Within PET-OMat-S (machine-learned potential), Nb2Ta3C5 in Immm, No. 71 (+1.5% isotropic strain within the (010) plane) is found to have an energy relative to the unstrained structure of 10.52 meV/atom and an average in-plane normal stress (+ tensile, − compressive) of 9.588 GPa.